Computed values

We ran SCAN0 on gallium arsenate (C222_1) and found that its theoretical band gap is 6.67 eV.

When Ag5Zn3 (P2/m) is calculated with MACE-MPA-0 (machine-learned potential), the volume is 16.7 A^3/atom.

When Ti8Fe6IrPt (I4/mmm) (-1% equibiaxial strain in (110)) is calculated with r2SCAN, the volume is 13.2 A^3/atom.

We ran HSE06 on Cs2Rb2HgSb2 (R-3m) and found that its electron band mass is 0.28 m0.

We ran r2SCAN on W2RuCo5 (Amm2) (remark: doubtful: a missing or small moment may come from starting with too little spin, or none) and found that its ΔEf is 0.10 eV per atom.

We ran r2SCAN on Zr3CuAs (Cmcm) (remark: doubtful: it relaxed to a cell whose proportions differ from the given one's by over 8%) and found that its frequency of the lowest Γ-point optical mode (negative values denote imaginary frequencies) is 58.13 cm-1.

We ran rMGGAC on Rb4HfS4 (I-42m) and found that its reciprocal of the direction-averaged inverse hole effective mass is 3.356 m0.

When Al4GaN4As (I-4m2) (-1.5% axial strain in the [001] direction) is calculated with MVS, the theoretical band gap is 0.00 eV.

We ran HSE06 on Cu3AsSe4 (P-43m) and found that its D(E) averaged from about 0.2 eV below to about 0.2 eV above EF is 0.139 states/eV per atom.

We ran r2SCAN on La5As4Sb (I4/mmm) (+0.75% biaxial strain in the (001) plane) and found that its lattice parameter a is 4.473 Å, its length of lattice vector c is 31.26 Å, its volumetric mass density is 5.926 g/cm3, its average nearest-neighbor distance ⟨dNN⟩ is 3.085 Å, its shortest bond length from La to its first coordination sphere is 3.046 Å and its first-shell La bond distance (max.) is 3.243 Å.

When Ca2PbCl6 (P-31m) is calculated with r2SCAN+D3(BJ), the volume is 28.7 A^3/atom.

We ran PBEsol on Al6AsP5 (Cm) and found that its reciprocal of the direction-averaged inverse hole effective mass is 0.325 m0.

When Cu3Al2Sn (Amm2) is calculated with PET-OMAD-S (machine-learned potential) (remark: without LO-TO splitting), the maximum zone-center phonon frequency (no LO-TO splitting) is 319 cm-1.

When PbMgSSe (P2/m) is calculated with PBEsol, the volume is 23.6 A^3/atom.

When Fe9Co2Pd (P4/mmm) is calculated with HSEsol, the net spin moment is 2.49 μB/atom.

We ran HSE06 on Zr2Ni3Si4 (P-3m1) and found that its D(E) averaged from about 0.2 eV below to about 0.2 eV above EF is 0.282 states/eV per atom.

We ran PET-OMat-S (machine-learned potential) on Fe2GaC (P-6m2) (-3% biaxial strain parallel to (10-10), zero out-of-plane strain) and found that its energy difference ΔE with respect to the unstrained lattice is 25.35 meV atom⁻¹ and its average of the two in-plane principal stresses (tension taken as positive) is -13.72 GPa.

We ran SevenNet-l3i5 (machine-learned potential) on RuCo4Cu4 (I4/mmm) and found that its volume is 11.6 A^3/atom.

When VMoCu14 (Imm2) (with the lattice vectors of VMoNi14) is calculated with HSE06, the theoretical band gap is 0.00 eV.

When BiInO3 (Pna21) (+1.6% uniaxial strain along [010], other dimensions held) is calculated with PBEsol, the energy difference ΔE with respect to the unstrained lattice is 1.636 meV atom⁻¹ and the longitudinal stress in uniaxial tension (+) or compression (−) is 2.745 GPa.

When LiMgAu8Zn2Ga4 (I4/mmm) is calculated with r2SCAN, the ΔEf is -0.26 eV per atom.

When AgInSeTe (R3m) (-1.2% equibiaxial strain in (0001)) is calculated with PBEsol, the volume is 29.9 A^3/atom.

When sodium bismuth titanate (C2/c) is calculated with WC, the electron band mass is 2.22 m0.

When Sr2Se3 (P-1) is calculated with LDA, the ΔEf is -1.61 eV per atom.

When Pb4SnSTe4 (I4mm) is calculated with HSE06, the theoretical smallest direct gap is 0.551 eV.

We ran MACE-MPA-0 (machine-learned potential) on SnZnSSe (P2/m) and found that its volume is 22.1 A^3/atom.

We ran r2SCAN on Co2Ag3 (R-3m) and found that its volumetric mass density is 9.771 g/cm3, its average nearest-neighbor distance ⟨dNN⟩ is 2.740 Å, its lattice parameter a is 2.740 Å, its length of lattice vector c is 34.62 Å and its average of the 12 shortest interatomic distances from the Co site is 2.748 Å.

We ran HSEsol on SrHgIn3 (I4mm) (with the lattice vectors of SrCuIn3) and found that its D(E) averaged from about 0.2 eV below to about 0.2 eV above EF is 0.210 states/eV per atom.

When AgNi2Sn4 (R-3m) is calculated with PET-OMat-S (machine-learned potential), the Voigt–Reuss–Hill shear modulus is 31.77 GPa, the Young's modulus (Voigt–Reuss–Hill average) is 83.39 GPa, the c11 is 114.7 GPa, the c12 is 55.79 GPa, the c13 is 49.46 GPa and the c33 is 128.1 GPa.

We ran PET-OMat-S (machine-learned potential) on NbCo3Te4 (P-43m) and found that its volume is 23.4 A^3/atom.

When B1 niobium carbide (strained +2.25% in shear between [110] and [001]) is calculated with HSE06 (remark: doubtful: the differences between the cells may be largely numerical noise or rounding), the D(E) averaged from about 0.2 eV below to about 0.2 eV above EF is 0.286 states/eV per atom and the ⟨vF⟩ is 10.24 10⁵ m/s.

We ran r2SCAN on MgAl (C2/m) and found that its average of the 11 shortest interatomic distances from the Al site is 2.965 Å.